Computed values

formula, symmetry, case, functional, result
InGaPAs, R3m, -, PW91, V/N 25.1 Å³ per atom
GaAl2AsSb2, Imm2, at 4.5 GPa, DFT-r2SCAN, lowest zone-center optical phonon frequency (negative if imaginary) 62.83 1/cm